Calculations on hexagonal LaCu₃Al₂ [#191] with MS-PBEl (remark: doubtful) yield a near-Fermi-level density of states (DOS, window half-width ≈ 0.2 eV) of 0.465 states/eV per atom.